Formula  Space group  System  Functional  Result
Ta2GaC MAX phase  -  Y_Ta defect, 1 out of 16  r2SCAN+SOC  substitution energy E_sub 0.26 eV
BaCuSn2  Cmcm  (001) slab, 4.6 Å thin film  vdW-DF-C09  DOS near EF (about ±0.2 eV) 0.691 states/eV per atom
HfV2O7  Pa-3  Ag substituting for V, 1 in 8  MVS  total spin magnetic moment of the cell 2 Bohr magnetons; maximum atom-resolved spin moment 0.726 Bohr magnetons
YI3  -  La_Y defect in a sheet, 1 out of 8  HSEsol  E_vac − E_CBM 3.24 eV